DFT results

Q: What does r²SCAN+rVV10 give for a surface Ga atom (bonded to 3 As, and to Cl of the adsorbate; 0.2 Å below the adsorbate-free surface's top heavy atom) beside reacted Cl2 (split into Cl (on As) and Cl (on Ga)) on clean GaAs(110) surface (0.74 nm⁻² coverage) (remark: other products may be lower)?
A: The shortest bond length Ga-As is 2.42 Å, the longest bond length Ga-As is 2.56 Å and the bond length Ga-Cl (to the adsorbate) is 2.18 Å.